Computed values

Hf2ZrMoN4 (P4mm), at 4 GPa by r2SCAN -> lattice parameter along the a axis 3.163 angstrom, c lattice constant 8.977 angstrom, volumetric mass density 11.09 g/cm³, nearest-neighbor distance averaged over all atoms 2.165 angstrom, minimum distance from N to its nearest neighbors 2.074 angstrom, maximum distance from N to its first-shell neighbors 2.424 angstrom
Fe2PtCo (#25) by PBEsol -> average volume per atom 12 Å^3/atom
MnNi3 (#123), uniaxial strain ε = -0.8% along [001] by PBE (remark: doubtful) -> mean density of states in a window of roughly ±0.4 eV centred on EF 1.380 states/eV per atom
ordered Mg0.4Zn0.6O (#44) by SevenNet-0 (machine-learned potential) -> minimum optical phonon frequency ω_min at the Γ point (imaginary modes negative) 85.50 cm^-1
zeta′-Ag2Ga, under an applied pressure of 6 GPa by PBEsol -> lattice parameter along the a axis 7.513 angstrom, c lattice constant 2.851 angstrom, volumetric mass density 10.21 g/cm³, nearest-neighbor distance averaged over all atoms 2.666 angstrom, minimum distance from Ag to its nearest neighbors 2.624 angstrom, maximum distance from Ag to its first-shell neighbors 2.908 angstrom
Li2NbBiO6 (#148), uniaxial strain ε = +3% along [0001] by PBEsol -> average volume per atom 11 Å^3/atom
Ni4Ge3As9 (#8) by PBE -> E_form -0.2 eV atom⁻¹
ZrTa2 (#139) by r2SCAN -> calculated E_gap 0.0 eV
CaLa2Se4 (#122) by PET-MAD-S 1.6 (machine-learned potential) -> Voigt–Reuss–Hill shear modulus 29.47 GPa, isotropic Young's modulus in the Voigt–Reuss–Hill (VRH) scheme 74.94 GPa, elastic stiffness constant C11 111.1 GPa, elastic stiffness constant C12 24.47 GPa, elastic stiffness constant C13 30.02 GPa, elastic stiffness constant C33 101.4 GPa
Ni3PtSi4 (#6) by PBE -> mean density of states in a window of roughly ±0.2 eV centred on EF 0.307 states/eV per atom
barium dihydride (#189) by HSE06@PBE -> calculated lowest direct bandgap 4.400 eV
BiSbS3, nanosheet, uniaxial strain of +1.5% in the sheet plane, transverse to the shortest primitive vector, no Poisson relaxation by PBE (remark: doubtful) -> ionization potential (IP) 6.1 eV
TaVC2 (#123) by PET-OMAD-S (machine-learned potential) -> Voigt–Reuss–Hill shear modulus 168.1 GPa, isotropic Young's modulus in the Voigt–Reuss–Hill (VRH) scheme 424.6 GPa, elastic stiffness constant C11 522.2 GPa, elastic stiffness constant C12 244.6 GPa, elastic stiffness constant C13 128.9 GPa, elastic stiffness constant C33 635.8 GPa
Cd2SSe (P-4m2) by PBEsol -> average volume per atom 26 Å^3/atom
ordered Cd0.5Zn0.5S (#156), under biaxial strain of +2.4% in the (0001) plane by AM05 -> E_strain 7.755 meV per atom, average of the two in-plane principal stresses (tension taken as positive) 2.541 GPa
AgGeN (#186) by SCAN -> mean density of states in a window of roughly ±0.2 eV centred on EF 0.041 states/eV per atom